First-principles data

Zr4BN3 in Pm-3m, neutral N vacancy, 32-atom cell by vdW-DF3-opt2 → density of states within about 0.4 eV of the Fermi energy 0.306 states/eV per atom
IrCoPbO6 in P312, neutral O vacancy (VO), 27-atom host supercell by r²SCAN → density of states within about 0.4 eV of the Fermi energy 0.396 states/eV per atom, spin polarization near the Fermi level -16.75 %, largest atomic spin magnetic moment 0.840 μ_B
Pd2NiGe4(11-20) surface in R-3m, 3.9 Å thick film by HSE12s → E_vac − EF 4.81 eV
rutile GeO2 in P42/mnm, Pd substituting for Ge, 1 in 16 by optB88-vdW (remark: doubtful: it includes the strain energy of another functional's geometry) → energy of substitution 3.83 eV
Ag3MnF7 in Cm, (010) surface, 3.5 Å film by GGA-PBEsol → mean distance to the closest neighbouring atom 1.948 Å, film thickness measured between the outermost atomic centers 2.707 Å, shortest nearest-neighbor distance 1.730 Å
V2CrB6(10-10) surface in P6/mmm, 17.8 Å thick film by r²SCAN (remark: doubtful: it includes the strain energy of another functional's geometry) → surface energy γ 3.18 J/m2
Ti4Fe in I4/m by vdW-DF-cx → density of states within about 0.2 eV of the Fermi energy 1.341 states/eV per atom
Ba2NiGe(11-20) surface in R3m, 4.3 Å thick film by r²SCAN → surface energy γ 0.53 J/m2
InSn3(11-20) surface in P-6m2, 8.2 Å thick film by GGA-PBEsol → density of states within about 0.2 eV of the Fermi energy 0.456 states/eV per atom
rock-salt stannous selenide in Fm-3m, Ta incorporated on the Sn sublattice (TaSn), sublattice concentration 1/16 by MS1 (remark: doubtful: the moment doesn't fit the electron count, so bands are partly filled on this k-mesh) → cell spin magnetic moment 1.457 μ_B, largest atomic spin magnetic moment 1.048 μ_B
Ba2LaTi2O7 in I4/mmm, neutral H interstitial (H_i), 24-atom host supercell by r²SCAN → largest host-atom relaxation distance 0.258 Å
Zr4Al(110) surface in I4/m, 14.9 Å thick film by r²SCAN → density of states within about 0.2 eV of the Fermi energy 1.274 states/eV per atom
Al5P2AsSb2(100) surface in Imm2, 8.2 Å thick film by optB86b-vdW (remark: doubtful: it includes the strain energy of another functional's geometry) → surface energy γ 0.82 J/m2
Ta2WCu, (110) slab, approx. thickness 9 Å, Rh instead of the outermost Cu by HSE → density of states within about 0.2 eV of the Fermi energy 0.651 states/eV per atom
Hg7STe6 in I-4m2, Au incorporated on the Hg sublattice (AuHg) (site 4 of 4), sublattice concentration 1/14 by BEEF-vdW (remark: doubtful) → cell spin magnetic moment 0.330 μ_B, largest atomic spin magnetic moment 0.043 μ_B
LiBa2RuO6 in Fm-3m, Ca substituting for Ba, 1 in 8 by BLYP → density of states within about 0.4 eV of the Fermi energy 0.539 states/eV per atom, cell spin magnetic moment 0.001 μ_B, largest atomic spin magnetic moment 0.000 μ_B
Zr4NbC5 in I4/mmm by SCAN+rVV10 → density of states within about 0.4 eV of the Fermi energy 0.207 states/eV per atom
HfTa4N4 in I4/m by SG4 → density of states within about 0.4 eV of the Fermi energy 0.405 states/eV per atom
HfZrSnN in P-6m2, neutral Zr antisite on the Hf site (ZrHf), 32-atom host supercell by SG4 → density of states within about 0.4 eV of the Fermi energy 0.443 states/eV per atom
TaSn2 in P6_222 by DFT-LDA (remark: doubtful: it includes the strain energy of another functional's geometry) → enthalpy of formation 0.01 eV per atom
WCoPt(110) surface in Imm2, 10.9 Å thick film by HSE (remark: doubtful: it includes the strain energy of another functional's geometry) → surface energy γ 2.53 J/m2
CeTeCl, (001) slab, approx. thickness 8 Å, Se instead of the outermost Te by LDA (VWN) → density of states within about 0.2 eV of the Fermi energy 3.969 states/eV per atom, spin polarization near the Fermi level 99.97 %, largest atomic spin magnetic moment 1.016 μ_B
U3Fe2Si7 in P2/m by DFT-LDA → density of states within about 0.4 eV of the Fermi energy 1.574 states/eV per atom, spin polarization near the Fermi level 37.83 %, largest atomic spin magnetic moment 1.368 μ_B
RbAg2Cl3 in Immm by DFT-LDA → CBM effective mass 0.34 mₑ